Crystal	Case	Method	Remark	Defect level (0/-2) above EV of a-HfO2 [eV]
Mg substituting for Hf near the a-HfO2/a-SiO2 interface	site in the amorphous SiO2 film, 0.2 Å off interface 2, CN = 7 (O)	TASK	one site in one model; includes a wider rearrangement of the stack; involves a charge at which the stack's own anions bond to each other; not converged with the cell's size; the same calculation in HSE06 missed its lab check	0.60